Calculated properties

When a F-on-O substitution (FO) (site 2 of 3) in GeS2O8 in C2/m (on 1 of 24 sublattice sites) is calculated with r²SCAN+D3(BJ)-ATM (remark: doubtful: it includes the strain energy of another functional's geometry), the substitution energy is 0.69 eV.

We ran DFT (PBEsol) on MoLi2NaO3F3 in R3 and found that its formation energy from the elements is -2.52 eV per atom.

We ran OFR2 on Pt7ZnSc4 in C2 (dopants far apart) and found that its DOS within ~0.4 eV of EF is 0.336 states/eV per atom.

We ran DFT (r2SCAN) on IrBaSbO6 in P312 and found that its formation energy from the elements is -1.71 eV per atom.

We ran DSH on N substituting for O (2-fold site) in BaO8Cl2 in Fddd (1 in 32) and found that its calculated energy gap between occupied and unoccupied states is 5.713 eV, its total magnetization of the cell is 1 μ_B and its maximum atom-resolved spin moment is 0.586 μ_B.

We ran SCAN+rVV10 on a neutral Ni-on-Ir antisite (next to 12 Ir) in Ir3Ni in P4/mmm (32-atom cell, Ir-rich) (remark: doubtful: it includes the strain energy of another functional's geometry) and found that its formation energy is 0.26 eV.

We ran hybrid DFT (HSE06) on a (1 0 0)-oriented Y2La2Ge2O surface in I4/mmm (t_film = 9.1 Å) and found that its DOS within ~0.2 eV of EF is 0.692 states/eV per atom.

We ran OFR2 on La substituting for Sc in Sc3Ir2Ga3 in P31m (1 in 9) (remark: doubtful: it includes the strain energy of another functional's geometry) and found that its substitution energy is 0.14 eV.